First-principles data

DFT-PBEsol predicts that the Σ3(22-1)/(001)[1-10] asymmetric tilt GB in diamond cubic Si (remark: from thin grains and few k-points, so it can be tenths of an eV off; the two grains' band edges are offset, which narrows the gap) has a highest occupied level relative to the bulk valence band maximum of 0.10 eV and a lowest empty level relative to the bulk conduction band minimum of -0.09 eV.

DFT-PBEsol predicts that the Σ99 (771)[1-10] symmetric tilt grain boundary in diamond-cubic C (remark: from thin grains and few k-points, so it can be tenths of an eV off; a lower structure may exist) has a highest occupied level relative to the bulk valence band maximum of 0.00 eV and a lowest empty level relative to the bulk conduction band minimum of -0.72 eV.

DFT-r2SCAN predicts that the (103) twin boundary in monoclinic HfO2 (remark: from thin grains and few k-points, so it can be tenths of an eV off; the two grains' band edges are offset, which narrows the gap; a lower structure may exist; may depend on the cell's size) has a highest occupied level relative to the bulk valence band maximum of 0.13 eV and a lowest empty level relative to the bulk conduction band minimum of 0.21 eV.

DFT-PBEsol gives the Σ37 (610)[001] symmetric tilt grain boundary in rock-salt MgO (remark: from thin grains and few k-points, so it can be tenths of an eV off) a highest occupied level relative to the bulk valence band maximum of 0.03 eV and a lowest empty level relative to the bulk conduction band minimum of -1.06 eV.

DFT-r2SCAN gives the Σ9 (111)/(-1-15)[1-10] asymmetric tilt grain boundary in diamond-cubic Ge (remark: from thin grains and few k-points, so it can be tenths of an eV off; the two grains' band edges are offset, which narrows the gap) a highest occupied level relative to the bulk valence band maximum of -0.04 eV and a lowest empty level relative to the bulk conduction band minimum of -0.21 eV.